DFT results

Task: estimate the transition-state theory on rev-vdW-DF2//r2SCAN+rVV10 result for the etch step (*N)(*O)2Si(OH) + H2O(g) → (*O)2Si(OH)2 + *NH (H2O breaking the Si-N back bond) on amorphous Si2N2O with 1.7 NH2, 3.4 OH and 3.4 NH per nm² (at the Si that starts bonded to O at 1.62, O at 1.63, O at 1.63 and N at 1.71 Å, whose 1.71 Å bond breaks, 1.18 nm² cell) (remark: r2SCAN+rVV10 missed its lab check on barriers; a higher saddle may lie on the way; its edge-sharing tetrahedra may be unusually reactive; one patch of a glass that a learned potential made; one site of one small amorphous model; the surface is metastable, as it has a lower form).
Answer: base-10 logarithm of the reaction rate in s⁻¹ per unoccupied site, starting from the gaseous reactant at 1 Torr and 250 °C -5.6, base-10 logarithm of the reaction rate in s⁻¹ per unoccupied site, starting from the gaseous reactant at 1 Torr and 600 °C -2.5, log10 of the rate constant in s⁻¹ for passage from the adsorbed state through the TS at 25 °C -14.2, log10 of the rate constant in s⁻¹ for passage from the adsorbed state through the TS at 250 °C -2.5 and log10 of the rate constant in s⁻¹ for passage from the adsorbed state through the TS at 600 °C 3.7

Task: estimate the r2SCAN+rVV10 result for a surface O atom (bonded to 3 Zr, and to Ga of the adsorbate; 1.0 Å below the adsorbate-free surface's top heavy atom) beside the adsorbed product of the step O-H* + GaMe3 → O-GaMe2* + CH4 on hydroxylated monoclinic ZrO2(-111) surface (4.5 bridging OH/nm²) (adsorbed at an areal density of 0.75/nm²) (remark: the product may have lower forms).
Answer: shortest O-Zr bond distance 2.17 angstrom, maximum bond distance r_max(O–Zr) 2.39 angstrom and distance from surface O to the bonded Ga atom of the adsorbate 2.00 angstrom